crystal	symmetry	functional	heat of formation [eV atom⁻¹]
In5Ag4Au3	Cm	DFT (PBEsol)	-0.09
Al6ZrHf	Cmcm	DFT (PBE)	-0.45